r²SCAN predicts that Ni3TeO6 [R3] (-3% biaxial strain in the (0001) plane, other dimensions held) has a mean distance to the nearest neighbour of 1.936 Å, a shortest distance from Te to its first shell of neighbours of 1.901 Å and a longest distance from Te to its first shell of neighbours of 1.951 Å.

r²SCAN predicts that a sheet of GeS (ε_biax = -2.4% in plane) has a mean distance to the nearest neighbour of 2.382 Å, a height between the outermost atoms of 2.620 Å, a shortest distance from S to its first shell of neighbours of 2.382 Å and a longest distance from S to its first shell of neighbours of 2.414 Å.